Simulation summary

Calculations on Ga4AsP2Sb (#82) with GFN1-xTB (tight binding) yield a bulk modulus of 63 GPa.
Calculations on Nb2Se3Te (#187) with rVV10 yield a bulk modulus of 41 GPa.
Calculations on CsBC (#187) with PET-OMAD-S (machine-learned potential) yield a bulk modulus of 121 GPa.
With PBEsol, we obtain for YCuOSe (P4/nmm) a bulk modulus of 93 GPa.
With PBEsol, we obtain for Mg5S3SeTe (#44) a bulk modulus of 50 GPa.
Calculations on Au3Ag2In (#187) with PET-OMat-S (machine-learned potential) yield a bulk modulus of 91 GPa.
With PBEsol, we obtain for SnGe2SiSe8 (#81) a bulk modulus of 18 GPa.
Calculations on TiMoSb (I4mm) with MACE-MPA-0 (machine-learned potential) yield a bulk modulus of 147 GPa.
With MACE-MPA-0 (machine-learned potential), we obtain for TaRuAgNi (#47) a bulk modulus of 212 GPa.
Calculations on CaIn4Sb2 (#12) with PBEsol yield a bulk modulus of 43 GPa.
With PBEsol, we obtain for Ba2LuVO6 (Fm-3m) a bulk modulus of 156 GPa.
With PBEsol, we obtain for In3GaP3Sb (#6) a bulk modulus of 61 GPa.
With SevenNet-0 (machine-learned potential), we obtain for Hf3Pb (#63) (remark: doubtful) a bulk modulus of 107 GPa.
Calculations on Cs2NaLiTeSe (#24) with PET-OMat-S (machine-learned potential) yield a bulk modulus of 15 GPa.
Calculations on InFeF6 (#2) with SevenNet-l3i5 (machine-learned potential) yield a bulk modulus of 16 GPa.
With PBEsol, we obtain for CsMgTlF4 (I4mm) a bulk modulus of 34 GPa.